Calculated properties

Crystal & Symmetry & Functional & Mean distance from the Hf site to its 15 nearest neighbours [Å] \\
\hline
HfIr2NiSi4 & Pm & GGA-PBE & 2.982 \\